* Rh2CuAl4 (space group R-3m): r2SCAN E_form -0.8 eV/atom
* SrBa4O5 (space group I4/m): BLYP (remark: doubtful: it includes the strain energy of another functional's geometry) E_form -2.7 eV/atom